Computed values

- gaseous Fe(OAc)2, name: bis(acetato)iron: binary-encounter-Bethe (BEB) theory on Hartree-Fock orbitals with an ωB97M-V threshold (remark: not checked against measurements; Hartree-Fock's electronic state may differ from DFT's) total EI cross section (10 eV) 0.0328 Å², total EI cross section (12 eV) 0.0908 Å², total EI cross section (15 eV) 0.770 Å², total EI cross section (20 eV) 3.39 Å², total EI cross section (30 eV) 8.45 Å², total EI cross section (50 eV) 13.6 Å²
- gas-phase Cl-loss channel [MoCl₂Br]⁺ → [MoClBr]⁺ + Cl: ωB97M-V//ωB97X-D3(BJ) (remark: not checked against measurements) E_diss at 0 K 3.52 eV